DFT results

According to HSE06, cobalt at an interstitial site in 4H-silicon carbide [No. 186] (4H polytype, charge 0, spin 1/2, about Cs symmetry, nucleus: Co with 4 C at 1.94 to 2.03 Å and 6 Si at 2.20 to 2.32 Å, part of the defect and with the most spin) (remark: transition-metal guests' couplings missed their lab check; this charge is never the stable one; the orbital term is left out, and may be large) has an isotropic hyperfine coupling constant of ⁵⁹Co of -125 MHz and an axial hyperfine interaction constant b for Co-59 (A∥ = a + 2b) of -123 MHz.

According to DD-PBE0 on HSE06 geometries, carbon at a substitutional site next to cobalt at an interstitial site in silicon-I (charge 0, spin 1/2, about C2v symmetry, nucleus: Co with 9 Si at 2.34 to 2.66 Å, part of the defect and with the most spin) (remark: transition-metal guests' couplings missed their lab check; the orbital term is left out, and may be large) has an isotropic hyperfine coupling constant of ⁵⁹Co of -158 MHz and an axial hyperfine interaction constant b for Co-59 (A∥ = a + 2b) of -128 MHz.